Computed values

Q: What does DFT-r2SCAN give for tetragonal SrYAu in P4/nmm, no. 129?
A: The field gradient Vzz (Sr) is -3.15 ×10²¹ V/m², the field gradient's asymmetry (Sr) is 0.00, the quadrupole coupling size (Sr) is 23.3 MHz, the highest NQR line (Sr) is 3.88 MHz, the field gradient Vzz (Y) is 2.35 ×10²¹ V/m² and the field gradient's asymmetry (Y) is 0.00.